At the DFT-r2SCAN level, Cd substituting for Ag (site 1 of 4) in Ag5Al7 (Pm, #6) (1/10 substitution) shows a lattice constant a of 6.194 Å, a unit cell dimension b of 3.919 Å, a c lattice constant of 8.805 Å, an average distance from the impurity site to the 12 nearest atoms of 2.924 Å and a volume change per atom of 1.219 %. At the DFT-HSE06 level, the (100) surface plane of WRhPtNi (I-4m2, #119) (slab thickness = 9.5 Å) shows an electron work function of 5.05 eV. According to DFT-PBEsol, Y6Au5Sn (Cmmm) has a cell volume per atom of 22.9 Å3/atom. At the DFT-r2SCAN level, the (110) surface plane of RbCrCl3 (C2/c, #15) (slab thickness = 12.0 Å) (remark: not the ground state) shows an E_surf of 0.12 J m⁻². At the DFT-r2SCAN level, a neutral Ag vacancy defect (next to 3 Ag and 3 Te) in Ag8SeTe3 (P1, #1) (24-atom supercell) shows a mean radial shift ⟨Δr⟩ of the defect's first neighbours (negative if inward) of -0.115 Å and a maximum displacement of a host atom from its unrelaxed position of 0.917 Å. According to r2SCAN+rVV10, the (010) surface plane of monoclinic ferric arsenate (slab thickness = 12.2 Å) (remark: not the ground state; doubtful: it includes the strain energy of another functional's geometry) has an E_surf of 0.88 J m⁻². According to AM05, Rb2BaCd2Se4 (C2/m, #12) has a calculated energy band gap of 1.38 eV. At the MACE-MPA-0 (machine-learned potential) level, Ga substituting for Sn in Pt2SnSi2 (P63/mmc) (1 in 8) shows a ΔE_sub of -0.21 eV. At the WC level, the (100) surface plane of TiIr2Ga (I4/mmm, #139) (slab thickness = 6.1 Å) shows a mean density of states in a window of roughly ±0.2 eV centred on EF of 0.902 states/eV per atom. According to DFT-r2SCAN, neutral Pt on the Cu site (site 2 of 3) in Pt3Cu5 (R-3m, #166) (32-atom supercell) has a mean radial shift ⟨Δr⟩ of the defect's first neighbours (negative if inward) of 0.032 Å and a maximum displacement of a host atom from its unrelaxed position of 0.043 Å. At the PET-OMat-S (machine-learned potential) level, neutral Ga on the In site in Nb4InGaB2 (P-6m2, #187) (relative to the pure elements, supercell of 32 atoms) shows a formation energy E_f of -0.19 eV. At the DFT-r2SCAN level, a neutral In vacancy in Ba2In2O5 (C2/c) (36-atom cell) shows a mean radial shift ⟨Δr⟩ of the defect's first neighbours (negative if inward) of 0.175 Å and a maximum displacement of a host atom from its unrelaxed position of 0.761 Å.